trigonal BiCl6CoRb [P312], spins ferromagnetic by mTASK (remark: doubtful) -> directional harmonic mean hole mass ⟨1/m_h*⟩⁻¹ 4.551 m0
SbAs7O12 [P1] by rev-vdW-DF2 -> calculated minimum direct band gap 2.709 eV
tetragonal CdHg4S5 [I-4] by vdW-DF2 -> shear modulus (VRH average) 11.94 GPa, Young's modulus E in the Hill approximation 32.66 GPa, c11 53.84 GPa, c12 32.71 GPa, c13 37.09 GPa, c33 49.42 GPa
Ba6ZrO8 [Fm-3m] by SevenNet-l3i5 (machine-learned potential) -> shear modulus (VRH average) 39.54 GPa, Young's modulus E in the Hill approximation 100.1 GPa, c11 124.7 GPa, c12 44.58 GPa, c44 39.21 GPa, Poisson's ratio from the Hill-averaged bulk and shear moduli 0.266
rhombohedral S3Se2TeZn6 [R3m] by PET-OMat-S (machine-learned potential) -> minimum optical phonon frequency ω_min at the Γ point (imaginary modes negative) 30.69 cm⁻¹
orthorhombic Al2Ru [Cmcm] by PET-OMat-S (machine-learned potential) -> formation energy from the elements -0.6 eV/atom
Ti4RuCo4Ni [P4/mmm], -0.75% biaxial strain in the (001) plane by r2SCAN -> average volume per atom 13 A^3/atom
tetragonal AuCuLaSn2 [I-4m2] by PBEsol -> electronic density of states near the Fermi level (within about 0.2 eV) 0.294 states/eV per atom